{"compound": "ferroelectric orthorhombic zirconia", "system": "Si_i", "method": "DFT (r2SCAN)", "remark": "the guest may have taken a host atom's site", "distance from the Si atom to its nearest neighbour, Zr (charge -4) [Å]": 2.44}